Computed values

vdW-DF-cx predicts that Ca2AgZn2 [Immm] has a density of states within about 0.2 eV of the Fermi energy of 0.587 states/eV per atom.

optB86b-vdW gives MoPt2 [I4/mmm] (constrained to the TaPt2 lattice) (remark: doubtful: the average over energy may be far from the value at the Fermi level itself, and can even change the other way) a density of states within about 0.2 eV of the Fermi energy of 0.872 states/eV per atom.

vdW-DF2 gives TiGeSi [P4/mmm] (on the lattice of WGeSi) a density of states within about 0.2 eV of the Fermi energy of 0.999 states/eV per atom.

PBEsol gives NaAgAlF6 [C2] (remark: doubtful: two programs disagree under PBEsol) a density of states within about 0.2 eV of the Fermi energy of 0.742 states/eV per atom.